Calculated properties

At the HSE12s level, an orthorhombic ordered Mg<sub>0.5</sub>Hg<sub>0.5</sub>S(010) slab [Pna2<sub>1</sub>] (4.1-Å-thick slab) shows a calculated smallest direct gap of 3.435 eV. According to r2SCAN, MgIn8Bi6 [R-3] has a lattice parameter a of 8.609 angstrom and a unit-cell parameter c of 22.63 angstrom. According to PET-MAD-S 1.6 (machine-learned potential), tetragonal ordered Mg<sub>0.4</sub>Zn<sub>0.6</sub>S<sub>0.8</sub>Se<sub>0.2</sub> [I-4m2] has a lowest q = 0 optical phonon frequency ν<sub>opt</sub> (minus sign if imaginary) of 59.99 1/cm. According to PET-OMat-S+D3(BJ) (machine-learned potential), Mo2S3Te [P2/m] has an isotropic shear modulus μ (Hill approximation) of 31.96 GPa, a Hill Young's modulus E<sub>H</sub> of 80.61 GPa and a Hill-averaged Poisson ratio of 0.261. At the PBEsol level, rhombohedral SrHfSb<sub>2</sub> [R-3m] shows a D(E) averaged from about 0.2 eV below to about 0.2 eV above E<sub>F</sub> of 0.229 states/eV per atom and a mean carrier speed at the Fermi energy of 6.305 10⁵ m/s. According to vdW-DF2, a tetragonal BaPdZnSb<sub>2</sub>(110) slab [P4/nmm] (9.5-Å-thick slab) has an electron work function of 3.41 eV. According to PBEsol, hexagonal Mg<sub>3</sub>Y<sub>3</sub>PdCu<sub>2</sub> [P-62m] has a cell volume per atom of 20.9 Å3/atom. According to SevenNet-l3i5 (machine-learned potential), Mg-site Ta in pseudobrookite-type MgTi<sub>2</sub>O<sub>5</sub> (substitution level 1/6) has a substitution energy E<sub>sub</sub> of 1.34 eV. At the PBEsol level, the neutral Pt vacancy in tetragonal RhCo<sub>6</sub>Pt [P4/mmm] (32-atom supercell, elemental reference states) shows an E<sub>form</sub> of 2.49 eV. According to PBEsol, Al-site Zn (next to 4 Co and 4 Ni) in orthorhombic CoNi<sub>3</sub>Al<sub>4</sub> [Pmmm] (substitution level 1/16) has a D(E) averaged from about 0.4 eV below to about 0.4 eV above E<sub>F</sub> of 0.514 states/eV per atom. At the PBEsol level, Cr-site Al in rock-salt CrN [Fm-3m] (dopant: Al, 12.5%) (remark: not the ground state; doubtful) shows a lattice parameter a of 4.077 angstrom, an average bond length at the dopant site (6 nearest neighbors) of 2.007 angstrom and a relative change in volume per atom of 2.000 %. At the r2SCAN level, a monoclinic Pd<sub>4</sub>AgO<sub>8</sub>(110) slab [C2/m] (5.2-Å-thick slab) shows a mean nearest-neighbour (NN) spacing of 1.978 angstrom, a slab thickness d between the centres of the outermost atoms of 3.808 angstrom and a minimum interatomic distance of 1.924 angstrom.